Computed values

In3GaSe2S2 (Pm, monoclinic) by SevenNet-0+D3(BJ) (machine-learned potential) (remark: without LO-TO splitting) => top zone-centre optical mode 286 cm-1
Ir6Zn5Ge (Cmmm, orthorhombic) by PET-MAD-S 1.6 (machine-learned potential) (remark: without LO-TO splitting) => top zone-centre optical mode 251 cm-1
Ca2PtP (Amm2, orthorhombic) by SevenNet-l3i5 (machine-learned potential) (remark: without LO-TO splitting) => top zone-centre optical mode 253 cm-1
MnMoP2 (P6_3/mmc, hexagonal) by GGA-PBEsol (remark: without LO-TO splitting) => top zone-centre optical mode 417 cm-1
MgRu2Sn2 (P4/mbm) by GGA-PBEsol (remark: without LO-TO splitting) => top zone-centre optical mode 259 cm-1
TiVSn (I4/mmm, tetragonal) by PET-MAD-S 1.6 (machine-learned potential) (remark: without LO-TO splitting) => top zone-centre optical mode 284 cm-1
MgPb2SnSe4 (C2/m, monoclinic) by PET-MAD-S 1.6 (machine-learned potential) (remark: without LO-TO splitting) => top zone-centre optical mode 198 cm-1
Pt2Pd7 (P-62m, hexagonal) by GGA-PBEsol (remark: without LO-TO splitting) => top zone-centre optical mode 210 cm-1
W7Ag (Cmmm) by EAM (force field) (remark: without LO-TO splitting) => top zone-centre optical mode 234 cm-1
NbMo2 (I4/mmm, tetragonal) by optPBE-vdW (remark: without LO-TO splitting) => top zone-centre optical mode 253 cm-1
Zr2Nb2C3 (R-3m) by MACE-MPA-0 (machine-learned potential) (remark: without LO-TO splitting) => top zone-centre optical mode 621 cm-1
CdSn4Te5 (I4, tetragonal) by GGA-PBEsol (remark: without LO-TO splitting) => top zone-centre optical mode 110 cm-1
GaAl2BN4 (I-4) by PET-MAD-S 1.6+D3(BJ) (machine-learned potential) (remark: without LO-TO splitting) => top zone-centre optical mode 810 cm-1
MgAuZn2 (I-4m2, tetragonal) by AM05 (remark: without LO-TO splitting) => top zone-centre optical mode 307 cm-1
IrInO4 (P2/c, monoclinic) by GGA-PBEsol (remark: without LO-TO splitting) => top zone-centre optical mode 735 cm-1
TiNiCu2 (P21/m) by SevenNet-0 (machine-learned potential) (remark: doubtful: it relaxed to a cell whose proportions differ from the given one's by over 8%; without LO-TO splitting) => top zone-centre optical mode 240 cm-1
BaSrPt (F-43m, cubic) by SevenNet-l3i5+D3(BJ) (machine-learned potential) (remark: without LO-TO splitting) => top zone-centre optical mode 116 cm-1
BiIn3S6 (P21/m) by PET-OMat-S+D3(BJ) (machine-learned potential) (remark: without LO-TO splitting) => top zone-centre optical mode 334 cm-1
HfCoSi (I4/mmm, tetragonal) by GGA-PBEsol (remark: without LO-TO splitting) => top zone-centre optical mode 421 cm-1
BaAgZn2 (R-3m) by MACE-MPA-0 (machine-learned potential) (remark: without LO-TO splitting) => top zone-centre optical mode 147 cm-1
Cu5Zn6 (Immm, orthorhombic) by PET-OMAD-S (machine-learned potential) (remark: without LO-TO splitting) => top zone-centre optical mode 241 cm-1
LiNbOsSn (F-43m, cubic) by GGA-PBEsol (remark: without LO-TO splitting) => top zone-centre optical mode 410 cm-1
K2Li2ThS4 (C2/m, monoclinic) by PET-MAD-S 1.6 (machine-learned potential) (remark: without LO-TO splitting) => top zone-centre optical mode 403 cm-1
BaYCuSe3 (P2_1/m, monoclinic) by PET-OMat-S (machine-learned potential) (remark: without LO-TO splitting) => top zone-centre optical mode 197 cm-1